Simulation summary

* orthorhombic SrV3O7 (001) surface (space group #59): r²SCAN+U ionization energy 3.25 eV
* CuB4O7 (space group Cmcm), (110) surface: r²SCAN+U+rVV10 ionization energy 7.54 eV
* HoRhO3 (space group Pnma), (121) surface: r2SCAN meta-GGA (remark: 4f levels left out) ionization energy 5.15 eV
* monoclinic SrCa(O2)2 (10-1) surface (space group #12): r2SCAN meta-GGA ionization energy 5.32 eV
* cubic Li2InBi (100) surface (space group #225): r²SCAN+rVV10 ionization energy 3.18 eV
* monoclinic LaBi3Te6 (10-1) surface (space group #11): r²SCAN+rVV10 ionization energy 4.46 eV
* trigonal MnCr2O8 (0001) surface (space group #147): r²SCAN+rVV10 ionization energy 8.97 eV
* rhombohedral In6WO12 (0001) surface (space group #148): DFT (PBEsol) ionization energy 6.94 eV
* orthorhombic K2CuP (100) surface (space group #63): r²SCAN+rVV10 ionization energy 1.56 eV
* CsSnS3 (space group P-1), (010) surface: r2SCAN meta-GGA ionization energy 4.87 eV
* triclinic Ba24CrZr5O36 (1-10) surface (space group #2): r2SCAN meta-GGA ionization energy 2.45 eV
* rhombohedral Cu3ScSe3 (0001) surface (space group #148): r2SCAN meta-GGA ionization energy 5.54 eV
* Bi3SbTe6 (space group P21/m), (10-2) surface: r²SCAN+rVV10 ionization energy 5.10 eV
* urusovite CuAlO(AsO4), (10-2) slab: r2SCAN meta-GGA ionization energy 6.70 eV
* orthorhombic MgGeN2 (space group Pna21), (100) surface: DFT (PBEsol) ionization energy 4.89 eV
* monoclinic Cu2ZrTe3 (20-1) surface (space group #12): r2SCAN meta-GGA ionization energy 4.75 eV
* orthorhombic BiMg2O2(PO4) (space group #63), (130) slab: r2SCAN meta-GGA ionization energy 5.48 eV
* orthorhombic SiTe (011) surface (space group #62): r²SCAN+D4 ionization energy 4.62 eV
* orthorhombic Ba2YInSe5 (010) surface (space group #36): r2SCAN meta-GGA ionization energy 5.42 eV
* ilmenite NaSbO3 (0001) surface: r2SCAN meta-GGA ionization energy 5.63 eV
* α-As4S4 (10-2) surface: r²SCAN+rVV10 ionization energy 5.93 eV
* tetragonal SiO2 (100) surface (space group #122): r2SCAN meta-GGA ionization energy 8.66 eV; vs experiment: SiO2 (amorphous): ionisation energy 9.4 eV
* monoclinic Ca4GeN4 (001) surface (space group #14): r2SCAN meta-GGA ionization energy 2.30 eV
* CdZn4Se5 (space group R3m), (11-20) surface: r²SCAN+rVV10 ionization energy 5.95 eV